Simulation summary

## monoclinic ordered Si0.5Sn0.5 (Cm, no. 8), -2% biaxial strain in the (100) plane
PBEsol results
unit-cell parameter a: 14.19 Å
cell parameter along the b axis: 4.131 Å
cell length c: 7.192 Å
crystallographic density D_x: 4.691 g/cc
average distance from each atom to its closest neighbor: 2.460 Å
minimum distance from Si to its nearest neighbors: 2.354 Å

## orthorhombic ordered Ga0.5Al0.5P (Pmn2_1, no. 31)
PBE results
unit-cell parameter a: 3.896 Å
cell parameter along the b axis: 7.789 Å
cell length c: 5.506 Å
crystallographic density D_x: 3.154 g/cc
average distance from each atom to its closest neighbor: 2.383 Å

## trigonal ordered Sc0.5Al0.5N (P3m1, no. 156), -1.2% uniaxial strain along [11-20]
PBEsol results
unit-cell parameter a: 3.322 Å
cell length c: 5.155 Å
crystallographic density D_x: 3.393 g/cc
average distance from each atom to its closest neighbor: 1.937 Å
minimum distance from N to its nearest neighbors: 1.882 Å
maximum first-shell N–neighbour separation r_max: 2.146 Å

## orthorhombic Ta3VO10 (Amm2, no. 38)
PBE results
unit-cell parameter a: 7.077 Å
cell parameter along the b axis: 7.107 Å
cell length c: 9.347 Å
crystallographic density D_x: 5.325 g/cc
average distance from each atom to its closest neighbor: 1.831 Å
minimum distance from V to its nearest neighbors: 1.737 Å